Heusler MnRu$_2$Si by PBEsol => formation energy -0.44 eV per atom
YScAlN3 (P3m1) by r²SCAN (remark: without LO-TO splitting) => highest zone-center phonon frequency 681 cm⁻¹
hexagonal iron monosilicide (P6$_3$/mmc, #194), B4-type starting model by PBE => net magnetic moment 0.76 μB per atom [lab value: FeSi (phase not stated): saturation moment per atom 0.1 μB (5 K, disordered alloy, per Fe atom, magnetisation measurements)]
hexagonal Ga2 N1 P1 (P-6m2, #187) by PBE => density of states within about 0.2 eV of the Fermi level 0.057 states/eV per atom
tetragonal silver antimony diselenide (P4/mmm, #123) by r²SCAN => volume 23.5 Å³ per atom
NaInO2 (R-3m) by MACE-MPA-0 (machine-learned potential) => volume 15.8 Å³ per atom
BaSrZn2O2S2 (Amm2) by PET-OMat-S+D3(BJ) (machine-learned potential) => volume 18.5 Å³ per atom
monoclinic Hf1 S8 Sn3 (C2/m, #12), +1.5% biaxial strain parallel to (100) by PBE+D3(BJ) => volume 22.8 Å³ per atom